First-principles data

We ran MS-PBEl on a neutral Pt vacancy defect (Va$_{\mathrm{Pt}}$) (site 1 of 4) in VMoPt$_4$Si$_6$ in Pm (24-atom cell, μ$_i$ = μ$_i$(pure element)) (remark: doubtful: it includes the strain energy of another functional's geometry) and found that its E$_{form}$ is 2.82 eV.
We ran DFT (r2SCAN) on a neutral Pd vacancy defect (Va$_{\mathrm{Pd}}$) in VPt$_2$Pd in P4/mmm (supercell size: 32 atoms) and found that its mean density of states in a window of roughly ±0.4 eV centred on E$_F$ is 0.865 states/eV per atom, its DOS spin polarization near E$_F$ is 58.34 %, its total spin magnetic moment of the cell is 10.15 μ_B and its largest local spin magnetic moment μ$_{spin}$ is 1.843 μ_B.
We ran HSEsol on the (10$\bar{1}$0) surface plane of MgCd$_2$Se$_3$ in P$\bar{3}$m1 (6.8 Å thin film) and found that its CBM depth below vacuum is 3.58 eV.
When the (110) surface plane of PtCu$_2$Al in F$\bar{4}$3m (4.2 Å thin film) is calculated with HSE12s (remark: doubtful: it includes the strain energy of another functional's geometry), the surface energy per unit area is 1.39 J/m2.
We ran DFT (PBEsol) on Li3CuCl4 in R3m and found that its theoretical bandgap is 1.80 eV.
When the (110) surface plane of Au$_5$Ag$_2$ in C2/c (9.3 Å thin film) is calculated with BLYP, the E$_{vac}$ − E$_F$ is 4.51 eV.
When ordered TiGe$_{0.5}$Si$_{1.5}$ in Pmm2 is calculated with DFT (PBEsol), the mean density of states in a window of roughly ±0.2 eV centred on E$_F$ is 0.476 states/eV per atom.
When ordered Nb$_3$Se$_{1.5}$S$_{0.5}$ in Amm2 is calculated with r2SCAN+D3(BJ), the density ρ is 7.295 g/cm^3, the mean nearest-neighbor separation is 2.644 Å, the a is 4.771 Å, the b-axis length is 4.770 Å, the length of lattice vector c is 16.53 Å and the average nearest-neighbor distance around Se (CN = 5) is 2.696 Å.
When the (100) surface of MgPt5Ag2 in I4/mmm (5.9 Å film) is calculated with hybrid DFT (HSE06), the E$_{vac}$ − E$_F$ is 4.91 eV.
When the (101) surface plane of Ti$_6$CSb$_2$ in Fm$\bar{3}$m (9.6 Å thin film) is calculated with HISS, the E$_{vac}$ − E$_F$ is 4.06 eV.
We ran HISS on an Ag-for-Pd substitution (Ag$_{\mathrm{Pd}}$) (next to 4 Pd and 8 Pt) in IrPt$_4$Pd$_3$ in C2/m (1/12 substitution) and found that its mean density of states in a window of roughly ±0.4 eV centred on E$_F$ is 0.879 states/eV per atom.
We ran hybrid DFT (HSE06) on NaLa$_2$NbO$_6$ in R3 and found that its a is 5.843 Å and its length of lattice vector c is 14.50 Å.
When a thin (110)-oriented layer of FeSi (thickness ≈ 14 Å, Mn substituted for the outermost Fe) is calculated with DFT (PBEsol), the mean nearest-neighbor separation is 2.349 Å, the vertical height h between the lowest and highest atoms is 11.82 Å and the nearest-neighbour distance from a substitution site to the rest of the slab is 2.358 Å.
We ran DFT (LDA) on a neutral Te antisite on the Ga site (Te$_{\mathrm{Ga}}$) (site 4 of 4) in ordered GaTe$_{0.25}$S$_{0.75}$ in P3m1 (32-atom cell, μ$_i$ = μ$_i$(pure element)) (remark: doubtful: it includes the strain energy of another functional's geometry) and found that its E$_{form}$ is 3.18 eV.
When the (11$\bar{2}$0) surface plane of MnPtGe in P$\bar{6}$m2 (10.6 Å thin film) is calculated with MS-B86bl, the total magnetic moment per atom is 1.33 Bohr magnetons per atom.
We ran HSEsol+SOC on the (100) surface plane of La$_3$Ir in Pnma (7.3 Å thin film) (remark: doubtful: it includes the strain energy of another functional's geometry) and found that its surface energy per unit area is 1.02 J/m2.